| Compound | Case | observed | Theory | Specific surface energy [J m-2] |
|---|---|---|---|---|
| (101̄0) 1T-PdTe₂ surface | 7.1 Å film | - | CHGNet 0.3.0 (machine-learned potential) | 0.17 |
| stishovite (SiO₂) | (110) facet, 11.8 Å film | SiO2 (phase not stated): mean surface energy 0.287 J/m² | PBEsol | 1.35 |